Computed values

TPSS run on Cd2Hg2Se3S [C2] (remark: doubtful: it includes the strain energy of another functional's geometry) finished: energy of mixing from CdHgSe2 and CdHgS2 in the I-42d structure = 2.534 meV/atom